Calculated properties

[r²SCAN] BaGa2O4 in P-31m, (11-24) surface: surface energy γ = 1.0 J/m^2
[r²SCAN] Rh3PbSn2 in P-62m, (30-31) surface: surface energy γ = 1.3 J/m^2
[r²SCAN+rVV10] monoclinic NO2F in C2/c, (0 0 1) facet: surface energy γ = 0.1 J/m^2
[r²SCAN] triclinic BP7O10N6 in P1, (1 0 1) facet (remark: may be polar): surface energy γ = 1.3 J/m^2
[r²SCAN] triclinic Al10NiMgTl2F36 in P-1, (0 0 1) facet (remark: perhaps lowered by a distortion): surface energy γ = 0.8 J/m^2
[PBEsol] MgIrH2 in P4/mmm, (211) surface: surface energy γ = 1.2 J/m^2
[r²SCAN+rVV10] triclinic B4P4H16F4 in P1, (0 1 1) facet: surface energy γ = 0.2 J/m^2
[r²SCAN+rVV10] monoclinic AlGaTlI3 in P2_1/m, (0 1 2) facet: surface energy γ = 0.2 J/m^2
[r²SCAN+rVV10] orthorhombic PbCsF3 in Amm2, (1 1 1) facet: surface energy γ = 0.2 J/m^2
[r²SCAN+rVV10] monoclinic InSb3O6 in P2_1, (0 0 1) facet: surface energy γ = 0.3 J/m^2
[r²SCAN] CuZn2GaS4 in P2221, (010) surface: surface energy γ = 0.7 J/m^2
[r²SCAN] orthorhombic NiTaB2 in Pnma, (0 0 1) facet, no spin: surface energy γ = 3.0 J/m^2
[r²SCAN] orthorhombic Pb2Er3Dy3B2 in Amm2, (0 1 3) facet: surface energy γ = 1.0 J/m^2
[r²SCAN+rVV10] monoclinic ordered Cs2Te1.5S1.5 in P2_1/m, (1 0 1) facet: surface energy γ = 0.2 J/m^2
[r²SCAN] tetragonal TiZn2GeN4 in I-4, (1 0 2) facet: surface energy γ = 1.9 J/m^2
[r²SCAN] tetragonal Ga2ZnGeN4 in I-4, (1 1 0) facet (remark: may be polar): surface energy γ = 2.2 J/m^2
[r²SCAN] tetragonal GeS2 in I-42d, (1 1 2) facet: surface energy γ = 0.5 J/m^2
[r²SCAN] orthorhombic MnCaSb3 in Pbcm, (1 0 0) facet (remark: perhaps lowered by a distortion): surface energy γ = 0.6 J/m^2
[r²SCAN] triclinic Ti4Sc7N12 in P-1, (1 -1 0) facet: surface energy γ = 1.5 J/m^2
[r²SCAN] orthorhombic ordered In0.5Al1.5O3 in Pna2_1, (1 2 0) facet: surface energy γ = 1.7 J/m^2
[r²SCAN] monoclinic Na3BSe3 in C2/c, (1 1 -1) facet: surface energy γ = 0.2 J/m^2
[r²SCAN] Pt2In2As in P3m1, (01-13) surface (remark: perhaps lowered by a distortion): surface energy γ = 0.5 J/m^2
[r²SCAN+U+rVV10] monoclinic NiSrO3 in C2/m, (1 0 1) facet, no spin (remark: may be polar): surface energy γ = 1.6 J/m^2
[r²SCAN+rVV10] rhombohedral AgTe4 in R-3m, (01-12) facet: surface energy γ = 0.4 J/m^2